Computed values

Q: What does r²SCAN give for AlC3Mo2Nb2 [No. 156] (without spin polarization)?
A: The calculated energy band gap is 0.00 eV.

Q: What does r²SCAN give for LiMg7 [No. 187]?
A: The magnetization M is 0.00 Bohr magnetons per atom.

Q: What does a fit to the RPA's screening (on r²SCAN's bands) give for Mg3S2Se [No. 164]?
A: The screening parameter is 1.26 Å⁻¹.

Q: What does r²SCAN+rVV10 give for a (111) slab of Br8Na2Pb3 [No. 12]?
A: The E_surf is 0.22 J/m^2.

Q: What does HSE06 give for lithium titanyl arsenate (LiTiO(AsO4)) [No. 62]?
A: The calculated minimum direct band gap is 5.36 eV.

Q: What does r²SCAN give for SrAl2As2O7 [R32]?
A: The STH level depth is 2.42 eV and the self-trapping energy E_ST of a hole is 1.06 eV.

Task: estimate the r²SCAN result for Fe2Sc6Tl [No. 71].
Answer: magnetization M 0.12 Bohr magnetons per atom

Q: What does vdW-DF-cx give for AuO2Pb [No. 2]?
A: The magnetization M is 0.00 Bohr magnetons per atom.

Task: estimate the r²SCAN+U result for Mo2O11V2 [No. 15].
Answer: cell volume per atom 17.0 Å³/atom

Task: estimate the r²SCAN+rVV10 result for Ga2SnTe [No. 122].
Answer: lowest E_f (antisite pair) 0.43 eV

Task: estimate the r²SCAN, without spin-orbit coupling, over all directions result for CIPS (copper indium phosphorus sulfide) [No. 9].
Answer: effective mass of electrons 0.37 m₀

Task: estimate the r²SCAN result for A15 IrTi3 [No. 223].
Answer: mass density 8.90 g/cm³, energy relative to competing phases -30 meV per atom, energy of cohesion 5.89 eV per atom and density of states at the Fermi level 0.94 per eV per atom

Q: What does r²SCAN give for Ho3Sr2Te6 [No. 12]?
A: The B_0 is 39 GPa.

Q: What does r²SCAN+rVV10 give for NiGe8As7Te20 [Cm]?
A: The cell volume per atom is 26.9 Å³/atom.

Q: What does r²SCAN give for a (10-10) slab of Ni3RuSc2 [No. 194] (remark: on (10−10), S next to Ni and Sc, H to Ni and Ru)?
A: The r2SCAN final-state (FS) energy of H2S split into neighbouring adsorbates is -2.53 eV.

Q: What does r²SCAN0 give for MgO16SrZr7 [No. 1]?
A: The calculated minimum direct band gap is 6.57 eV, the mass density is 5.40 g/cm³ and the energy relative to competing phases is 68 meV per atom.

Q: What does r²SCAN give for iridium (Ir) [No. 221] (without spin polarization)?
A: The E_f is 0.05 eV per atom.

Task: estimate the r²SCAN+rVV10 result for a (10-10) slab of La3Pd4 [No. 148].
Answer: E_surf 1.15 J/m^2

Task: estimate the r²SCAN result for Ga2InIr3 [No. 123].
Answer: B_0 224 GPa

Task: estimate the r²SCAN+rVV10 result for CaCd3S4 [P-43m].
Answer: magnetization M 0.00 Bohr magnetons per atom

Q: What does r²SCAN give for AsBi3S6 [No. 11]?
A: The cell volume per atom is 26.8 Å³/atom.

Q: What does r²SCAN+rVV10 give for indium(II) selenide (InSe) [No. 166]?
A: The magnetization M is 0.00 Bohr magnetons per atom.

Q: What does r²SCAN give for a (21-30) slab of Mn2Zr [No. 194]?
A: The E_vac − E_F is 3.79 eV.

Task: estimate the r²SCAN+rVV10 result for a (100) slab of Ra3S7Sn2 [No. 14].
Answer: E_surf 0.47 J/m^2

Task: estimate the r²SCAN result for perovskite strontium molybdenum trioxide [No. 221].
Answer: cell volume per atom 12.7 Å³/atom

Q: What does r²SCAN+U give for a (100) slab of Fe2Ge3O8 [No. 12]?
A: The E_ads(H) on an anion is 1.34 eV.

Task: estimate the HSE06 result for defect chalcopyrite zinc gallium sulfide.
Answer: calculated minimum direct band gap 3.59 eV and calculated E_g^SOC 3.56 eV

Task: estimate the r²SCAN result for AgBaGdTe3 [No. 63].
Answer: shear modulus G 17 GPa and elastic modulus 45 GPa

Task: estimate the r²SCAN result for a (0001) slab of AlGePo [No. 166].
Answer: VBM depth below vacuum 4.68 eV

Q: What does r²SCAN give for MnPt2Ta [No. 123]?
A: The magnetization M is 0.00 Bohr magnetons per atom.

Experiment gives KS2O3 (Cc) a density of 2.296 g/cm³.
Task: estimate the r²SCAN+rVV10 result for dipotassium tetrathionate (KS2O3) [No. 9].
Answer: mass density 2.39 g/cm³, energy relative to competing phases 44 meV per atom and energy of cohesion 4.10 eV per atom

Task: estimate the HSE06 result for Cd2CuGaTe4 [No. 121].
Answer: calculated energy band gap 1.32 eV